DFT results

With DD-PBE0 on HSE06 geometries, we obtain for Se on O's site in InGaZnO4 (P2/m) (Ga and Zn ordered in rows, charge +3, spin 1/2, on the O site with 1 Ga and 3 In at a mean 2.15 Å, about C1 symmetry, nucleus: O with 1 Zn at 2.00 Å, 2 In at 2.18 to 2.19 Å and 1 Se at 2.28 Å, 2.28 Å from the atom with the most spin) (remark: this charge is never the stable one) an isotropic ¹⁷O hyperfine constant A_iso of -112 MHz, a ¹⁷O anisotropic hfi parameter (A∥ − a)/2 of -52.3 MHz, an eQV_zz/h at the ¹⁷O nucleus of -4.63 MHz and an integrated spin magnetization in the atom's Voronoi volume of 0.325 electrons. With DD-PBE0 on HSE06 geometries, we obtain for Mn incorporated on the Ga sublattice in β-gallium sesquioxide (C2/m) (charge +1, spin 3/2, on the Ga site with 6 O at a mean 2.00 Å, about Cs symmetry, nucleus: O with 3 Ga at 1.89 to 2.13 Å and 1 Mn at 1.92 Å, 1.92 Å from the atom with the most spin) an isotropic ¹⁷O hyperfine constant A_iso of 1.27 MHz, a ¹⁷O anisotropic hfi parameter (A∥ − a)/2 of 3.05 MHz and an integrated spin magnetization in the atom's Voronoi volume of -0.029 electrons. With PBEsol on HSE06 geometries, we obtain for Fe on Ti's site in anatase TiO2 (I41/amd) (charge -2, spin 2, about D2d symmetry, nucleus: O with 2 Ti at 1.83 to 1.91 Å and 1 Fe at 2.04 Å, 2.04 Å from the atom with the most spin, mean of 4 alike) an isotropic ¹⁷O hyperfine constant A_iso of -13.9 MHz, a ¹⁷O anisotropic hfi parameter (A∥ − a)/2 of -1.86 MHz, an eQV_zz/h at the ¹⁷O nucleus of -1.24 MHz and an integrated spin magnetization in the atom's Voronoi volume of 0.075 electrons. With DD-PBE0 on HSE06 geometries, we obtain for Fe incorporated on the Zr sublattice in baddeleyite (zirconium(IV) oxide) (charge -1, spin 5/2, about C1 symmetry, nucleus: O with 1 Fe at 1.96 Å and 2 Zr at 2.03 to 2.14 Å, 1.96 Å from the atom with the most spin) an isotropic ¹⁷O hyperfine constant A_iso of -14.0 MHz, a ¹⁷O anisotropic hfi parameter (A∥ − a)/2 of -2.79 MHz, an eQV_zz/h at the ¹⁷O nucleus of -1.49 MHz and an integrated spin magnetization in the atom's Voronoi volume of 0.146 electrons. Calculations on Zn incorporated on the Si sublattice in α-quartz silicon(IV) oxide (charge -1, spin 1/2, about C2 symmetry, nucleus: O with 1 Si at 1.59 Å and 1 Zn at 1.86 Å, with the most spin, mean of 4 alike) with HSE yield an isotropic ¹⁷O hyperfine constant A_iso of -14.0 MHz, a ¹⁷O anisotropic hfi parameter (A∥ − a)/2 of -32.0 MHz, an integrated spin magnetization in the atom's Voronoi volume of 0.197 electrons, a PAW-sphere s spin population of the atom of 0.003 electrons and a p-orbital spin population in the atom's PAW sphere of 0.167 electrons. With PBEsol on HSE06 geometries, we obtain for Sn incorporated on the In sublattice neighboring a missing In atom in bixbyite diindium trioxide (charge -1, spin 1/2, on the In site with 6 O at a mean 2.18 Å and the In site with 6 O at a mean 2.19 Å, about C1 symmetry, nucleus: O with 3 In at 2.20 to 2.28 Å, with the most spin) (remark: this charge is never the stable one) an isotropic ¹⁷O hyperfine constant A_iso of -24.8 MHz, a ¹⁷O anisotropic hfi parameter (A∥ − a)/2 of -84.1 MHz, an eQV_zz/h at the ¹⁷O nucleus of -7.82 MHz and an integrated spin magnetization in the atom's Voronoi volume of 0.584 electrons. Calculations on Cu incorporated on the Ti sublattice in tetragonal strontium titanium trioxide (I4/mcm) (charge -2, spin 1/2, about C1 symmetry, nucleus: O with 2 Ti at 1.93 to 2.03 Å and 2 Sr at 2.67 to 2.69 Å, 5.86 Å from the atom with the most spin) with r²SCAN on HSE06 geometries (remark: some of the distortion may be the host's own; in a test radical the isotropic part was over 25% off the all-electron value) yield an isotropic ¹⁷O hyperfine constant A_iso of -4.02 MHz and a ¹⁷O anisotropic hfi parameter (A∥ − a)/2 of -0.93 MHz. Calculations on Co on Hf's site in monoclinic HfO2 (P21/c) (charge +2, spin 3/2, about C1 symmetry, nucleus: O with 1 Co at 1.90 Å and 3 Hf at 2.17 to 2.29 Å, 1.9 Å from the atom with the most spin) with HSE (remark: a lower, rearranged state exists; the ground state is unsure) yield an isotropic ¹⁷O hyperfine constant A_iso of 2.94 MHz, a ¹⁷O anisotropic hfi parameter (A∥ − a)/2 of 3.56 MHz, an eQV_zz/h at the ¹⁷O nucleus of -6.33 MHz, an EFG asymmetry parameter η of 0.13, an integrated spin magnetization in the atom's Voronoi volume of -0.073 electrons and a PAW-sphere s spin population of the atom of -0.002 electrons. With r²SCAN on HSE06 geometries, we obtain for a missing Y atom in cubic yttrium sesquioxide (charge +2, spin 3/2, on the Y site with 6 O at a mean 2.28 Å, about C2 symmetry, nucleus: O with 3 Y at 2.28 to 2.40 Å, with the most spin, mean of 2 alike) (remark: the state is in doubt; the ground state is unsure; in a test radical the isotropic part was over 25% off the all-electron value) an isotropic ¹⁷O hyperfine constant A_iso of -29.2 MHz and a ¹⁷O anisotropic hfi parameter (A∥ − a)/2 of -38.7 MHz. Calculations on a vacancy of Hf next to a vacancy of O in HfZrO4 (Pc) (polar orthorhombic phase, Hf and Zr in alternate (001) planes, charge -3, spin 1/2, on the O site with 2 Hf and 1 Zr at a mean 2.11 Å, about C1 symmetry, nucleus: O with 1 Hf at 1.94 Å and 1 Zr at 1.99 Å, 3.07 Å from the atom with the most spin) with PBEsol on HSE06 geometries yield an isotropic ¹⁷O hyperfine constant A_iso of -8.17 MHz, a ¹⁷O anisotropic hfi parameter (A∥ − a)/2 of -1.15 MHz, an eQV_zz/h at the ¹⁷O nucleus of -0.87 MHz and an integrated spin magnetization in the atom's Voronoi volume of 0.034 electrons. With DD-PBE0 on HSE06 geometries, we obtain for an oxygen divacancy in alpha-aluminum(III) oxide (R-3c) (charge -1, spin 1/2, about Ci symmetry, nucleus: O with 4 Al at 1.84 to 1.97 Å, 3.04 Å from the atom with the most spin, mean of 2 alike) an isotropic ¹⁷O hyperfine constant A_iso of -19.8 MHz, a ¹⁷O anisotropic hfi parameter (A∥ − a)/2 of -1.76 MHz, an eQV_zz/h at the ¹⁷O nucleus of 2.16 MHz and an integrated spin magnetization in the atom's Voronoi volume of 0.014 electrons. Calculations on Mn incorporated on the Zn sublattice in B4 zinc monoxide (charge +1, spin 2, about Cs symmetry, nucleus: O with 1 Mn at 1.90 Å and 3 Zn at 2.02 to 2.07 Å, 1.9 Å from the atom with the most spin) with PBEsol on HSE06 geometries yield an isotropic ¹⁷O hyperfine constant A_iso of -7.18 MHz, a ¹⁷O anisotropic hfi parameter (A∥ − a)/2 of 2.26 MHz, an eQV_zz/h at the ¹⁷O nucleus of -1.72 MHz and an integrated spin magnetization in the atom's Voronoi volume of 0.077 electrons.